r2SCAN+rVV10//rev-vdW-DF2 run on reaction Ru(acac)2(CO)2* → Ru(acac)2(CO)* + CO* on Ru(0001) precovered with 5.0 CH3 per nm², 1.59 nm² cell, acac: acetylacetonate (remark: the same calculation in rev-vdW-DF2 missed its lab check on clean surfaces' barriers) finished: activation barrier from the adsorbed reactant = 0.26 eV, energy of the transition state less that on the clean surface, both relative to the gas = 1.68 eV